Computed values

formula; space group; theory; principal component of the electric field gradient at the tin site [×10²¹ V/m²]; tin electric field gradient (EFG) asymmetry parameter
Ga3IrSn2Y3; P-62m; r2SCAN; -19.3; 0.00